Relaxed structures from a DFT study of H2O2 adsorbed on bare Cu2O(111)

They can include metastable forms and reference structures, such as a clean host or a free molecule. Learned potentials proposed many of the starting structures, and made any amorphous part.

A slab (64 Cu and 32 O atoms), relaxed in r2SCAN+rVV10 with the first 48 atoms held:
96
Lattice="11.9648 0 0 -5.9824 10.3618 0 0 0 26" pbc="T T F"
O 3.5 1.739 5
O 9.482 1.739 5
O 0.509 6.92 5
O 6.491 6.92 5
Cu -1.04 2.603 5.627
Cu 4.942 2.603 5.627
Cu -4.031 7.784 5.627
Cu 1.951 7.784 5.627
Cu 3.378 0.077 5.687
Cu 9.361 0.077 5.687
Cu 2.124 2.662 5.716
Cu 8.107 2.662 5.716
Cu 0.387 5.258 5.687
Cu 6.369 5.258 5.687
Cu -0.867 7.843 5.716
Cu 5.116 7.843 5.716
O 0.505 3.472 6.111
O 6.487 3.472 6.111
O -2.486 8.653 6.111
O 3.496 8.653 6.111
Cu -2.011 4.684 6.224
Cu 3.971 4.684 6.224
Cu -5.002 9.865 6.224
Cu 0.98 9.865 6.224
O -0.15 0.395 7.472
O 5.833 0.395 7.472
O -3.141 5.576 7.472
O 2.841 5.576 7.472
Cu 0.05 3.676 7.914
Cu 6.032 3.676 7.914
Cu -2.941 8.857 7.914
Cu 3.041 8.857 7.914
Cu 1.334 1.229 8.211
Cu 4.325 1.218 8.158
Cu 7.316 1.229 8.211
Cu 10.307 1.218 8.158
Cu -1.658 6.41 8.211
Cu 1.334 6.399 8.158
Cu 4.325 6.41 8.211
Cu 7.316 6.399 8.158
Cu 2.772 3.872 8.253
Cu 8.754 3.872 8.253
Cu -0.219 9.053 8.253
Cu 5.763 9.053 8.253
O 2.842 2.11 8.836
O 8.824 2.11 8.836
O -0.149 7.291 8.836
O 5.833 7.291 8.836
O -0.244 3.763 9.738
O 5.732 4.001 9.715
O 2.643 8.914 9.742
O -3.207 8.984 9.741
Cu 7.314 4.8 10.289
Cu 4.191 9.796 10.282
Cu 1.19 9.944 10.301
Cu -0.242 2.024 10.39
Cu -1.713 4.636 10.426
Cu 1.205 4.758 10.357
Cu 4.246 4.862 10.443
Cu -4.705 9.832 10.445
Cu -1.772 9.988 10.362
Cu 5.712 2.294 10.451
Cu 2.701 7.223 10.53
Cu -3.182 7.279 10.465
Cu 8.607 1.826 10.636
Cu 2.616 1.871 10.669
Cu -0.224 7.032 10.66
Cu 5.69 7.418 10.663
O 11.674 0.278 11
O 5.704 0.538 10.997
O -3.147 5.55 11.126
O 2.686 5.509 11.259
Cu 2.697 3.859 12.153
O 8.309 1.492 12.433
Cu -0.152 9.64 12.412
O 2.47 2.047 12.548
Cu 5.049 3.694 12.464
O -0.345 6.651 12.473
O 5.592 7.664 12.492
Cu 10.764 0.14 12.673
Cu 2.8 0.239 12.745
Cu 7.973 5.011 12.699
Cu -1.719 7.834 12.815
Cu -4.642 8.275 12.764
Cu -0.573 4.882 12.924
Cu 9.82 2.388 13.009
Cu 0.727 2.499 12.992
Cu 7.213 2.785 13.075
Cu 5.82 5.953 13.084
Cu 1.045 7.676 13.086
Cu 3.958 8.19 13.092
Cu 2.328 10.155 13.105
O -3.051 8.903 13.344
O -0.749 3.258 13.691
O 6.415 4.314 13.696
O 2.387 8.539 13.894
